Calculated properties

Experiment gives undoped SnSe2 (P-3m1) a band gap of 1.03 eV.
Q: What does HSE06+D3 give for Hf_{Sn} in 1T-SnSe2 (16.7% Hf doping)?
A: The calculated largest energy gap near the Fermi level is 1.089 eV and the calculated occupied-unoccupied gap is 1.089 eV.

Task: estimate the SevenNet-0+D3(BJ) (machine-learned potential) result for Mg2ZrTiO6 in R3.
Answer: volume per atom 11 Å³ per atom

Q: What does PBEsol give for neutral O_{i} in Ru4Rh5 in No. 139 (27-atom supercell)?
A: The density of states N(E) averaged over approximately EF ± 0.4 eV is 0.925 states/eV per atom.

Task: estimate the PBEsol result for a (101)-oriented AgCuGa4 surface in No. 123 (6.8-Å-thick slab).
Answer: density of states N(E) averaged over approximately EF ± 0.2 eV 0.411 states/eV per atom